a shorted capacitor of tetragonal (P4mm) BaTiO3 (001) between RuO2-ended SrRuO3(001) electrodes, 17 cation planes thick, ending in BaO, cubic perovskite SrRuO3 strained to fit the film, abrupt single-domain model, with Ca in place of all the outermost cations at its top interface, polarized toward the top interface; RPBE on r²SCAN+rVV10 geometries (remark: not checked against measurements; sensitive to spin; a band edge may be pinned at the Fermi level); out-of-plane electric field in the film (negative if it opposes the polarization): -2.1 MV/cm
Ag(001)/P4mm-KNbO3(001)/Ag(001) junction in short circuit, 16 cation planes thick, ending in NbO2 below and KO above, fcc Ag strained to fit the film, abrupt single-domain model, polarized toward the top interface; LDA on r²SCAN+rVV10 geometries (remark: not checked against measurements; sensitive to the k-mesh; carriers spilled into the film in r2SCAN+rVV10, so barriers and fields reflect a pinned band edge, not the interface); out-of-plane electric field in the film (negative if it opposes the polarization): 3.7 MV/cm
short-circuited TiB2(0001)/HfO2(001)/TiB2(0001) capacitor with a polar Pca2_1 film and B-terminated electrodes, 8 cation layers thick, AlB2-type TiB2 strained to match the film, abrupt interfaces, single domain, polarization referenced to cubic fluorite; PBEsol on r²SCAN+rVV10 geometries (remark: not checked against measurements); out-of-plane electric field in the film (negative if it opposes the polarization): 2.7 MV/cm
wurtzite-type Al0.67Sc0.33N(0001) capacitor with Ti-terminated TiN(111) electrodes at zero bias, 8 cation planes thick, ordered alloy with zigzag chains of the rarer cation, at +1% biaxial strain, rock-salt TiN strained to fit the film, abrupt single-domain model; PBEsol on r²SCAN+rVV10 geometries (remark: not checked against measurements); out-of-plane electric field in the film (negative if it opposes the polarization): 5.4 MV/cm
a shorted capacitor of polar (Pca21) ZrO2 (001) between N-ended VN(111) electrodes, 8 cation planes thick, rock-salt VN strained to fit the film, abrupt single-domain model, polarization counted from cubic fluorite; LDA on r²SCAN+rVV10 geometries (remark: not checked against measurements; the electrode is strained by up to 5.0%; an electrode reconstructed); out-of-plane electric field in the film (negative if it opposes the polarization): 2.5 MV/cm
a shorted capacitor of polar (Pca21) Hf0.5Zr0.5O2 (001) between Mo(110) electrodes, 8 cation planes thick, ordered alloy, bcc Mo strained to fit the film, single domain, polarization counted from cubic fluorite, with Si in place of all the outermost cations at its top interface, polarized toward the top interface; RPBE on r²SCAN+rVV10 geometries (remark: not checked against measurements; an interface reacted); out-of-plane electric field in the film (negative if it opposes the polarization): -3.5 MV/cm
tetragonal (P4mm) PbTiO3(001) sandwiched between RuO2-terminated SrRuO3(001) electrodes under short-circuit conditions, 17 cation-containing layers, PbO facing the electrodes, film at -3% equibiaxial strain, cubic SrRuO3 perovskite strained into registry with it, atomically abrupt, monodomain; TASK on r²SCAN+rVV10 geometries (remark: not checked against measurements; sensitive to spin; carriers spilled into the film in r2SCAN+rVV10, so barriers and fields reflect a pinned band edge, not the interface); out-of-plane electric field in the film (negative if it opposes the polarization): -6.5 MV/cm
zero-bias MIM junction of FE Hf0.5Zr0.5O2(111) (Pca2_1) with Ru(0001) on both sides, film thickness 10 cation planes, ordered cation arrangement, misfit strain taken up by hcp Ru, sharp interfaces, no domain walls, P measured from cubic fluorite; RPBE on r²SCAN+rVV10 geometries (remark: not checked against measurements); out-of-plane electric field in the film (negative if it opposes the polarization): 0.8 MV/cm